In₂GeSiO₇ (No. 8) by PBE+D3(BJ) (remark: doubtful) → hole mass (harmonic mean over directions) 2.348 m_e
Sc3YAl2N6 (C2/m) by r2SCAN → hole mass (harmonic mean over directions) 0.381 m_e
KLaTi₂O₆ (No. 225) by r2SCAN (remark: doubtful) → hole mass (harmonic mean over directions) 1.243 m_e
InGaO₃ (No. 148), under an applied pressure of 4 GPa by PBEsol (remark: doubtful) → hole mass (harmonic mean over directions) 1.701 m_e
Sr2HfTiO6 (Pmm2) by PBE (remark: doubtful) → hole mass (harmonic mean over directions) 1.349 m_e
As₃N₅ (No. 44), +2.4% biaxial strain parallel to (100), zero out-of-plane strain by r2SCAN → hole mass (harmonic mean over directions) 1.428 m_e, energy relative to the unstrained cell 5.873 meV/atom, mean in-plane stress, positive in tension 3.662 GPa
GaAl₄Sb₅ (No. 160) by LDA → hole mass (harmonic mean over directions) 0.144 m_e
InAlO₃ (No. 167) by PBEsol → hole mass (harmonic mean over directions) 1.690 m_e
InAlN₂ (No. 156), under biaxial strain of -0.5% in the (0001) plane by PBEsol → hole mass (harmonic mean over directions) 0.400 m_e, energy relative to the unstrained cell 0.689 meV/atom, mean in-plane stress, positive in tension -1.611 GPa
alpha-lithium aluminum hexahydride, uniaxial ε_[0001] = +3%, ε⊥ = 0 by PBE+D3(BJ) → hole mass (harmonic mean over directions) 0.979 m_e
CuNbO₃ (No. 167) by PBE (remark: doubtful) → hole mass (harmonic mean over directions) 3.511 m_e
MgZnO₂ (No. 187), under biaxial strain of -2.25% in the (101̄0) plane by r2SCAN+D3(BJ) → hole mass (harmonic mean over directions) 1.009 m_e, energy relative to the unstrained cell 6.716 meV/atom, mean in-plane stress, positive in tension -4.186 GPa